* VO2 [Pca21], transition: Curie: HSE06 fit to orders, Monte Carlo Curie point from an HSE06 fit to magnetic orderings 120 K